With rVV10, we obtain for ZrPtS4 (space group C2/m) (-1.6% uniaxial strain along [001]) a mh* (harmonic average over directions) of 0.983 m_0, a strain energy Es of 1.432 meV atom⁻¹ and a uniaxial stress (tension positive) of -1.311 GPa.
Calculations on AuBr (space group I41/amd) (4 GPa) with PBE+D3 yield a mh* (harmonic average over directions) of 0.335 m_0.